According to r²SCAN+rVV10, ZrO2 in the tetragonal P42/nmc structure with Ca replacing 6.25% of the cations, charge-balanced by vacancies on 3.12% of the O sites (clamped to the polar phase's (001) plane at 0% biaxial strain, in its own lowest orientation, one quasi-random Zr30Ca2O62 cell) (remark: the tetragonal cell is distorted, and is tetragonal only on average) has an effective number of nearest neighbors of Ca of 6.9, an average bond distance of Ca to its bonded neighbors of 2.377 Å, an effective number of nearest neighbors of Zr of 6.7, an average bond distance of Zr to its bonded neighbors of 2.157 Å, an effective number of nearest neighbors of O of 3.5 and an average bond distance of O to its bonded neighbors of 2.166 Å.
According to r²SCAN+rVV10, rock-salt CaO with 4 Ba for Ca in 16 formula units (one quasi-random cell, stress-free, space group P1) (remark: not checked against measurements) has an effective number of neighbours coordinating calcium of 5.6, a maximum deviation of calcium from its ideal crystallographic position of 0.29 Å and a maximum deviation of oxygen from its ideal crystallographic position of 0.40 Å.